Computed values

transition-state theory on r2SCAN+rVV10 gives (cyclopentadienyl)tris(dimethylamido)hafnium adsorbed on a full inhibitor layer of ethanol (bound by EtOH + OH* → C2H5O* + H2O; 5.9 per nm²) on amorphous HfO2 with 6.7 OH per nm² (1.19 nm² cell) (remark: not checked against measurements; one patch of a glass that a learned potential made; with estimated vibrations) an Arrhenius parameter E_a of molecular desorption at 250 °C of 0.67 eV, a log₁₀ of the Arrhenius prefactor for desorption of the intact molecule, in s⁻¹, at 250 °C of 19.1, a log10 of the rate constant for non-dissociative desorption in s⁻¹ at 150 °C of 11.2 and a log10 of the rate constant for non-dissociative desorption in s⁻¹ at 250 °C of 12.7.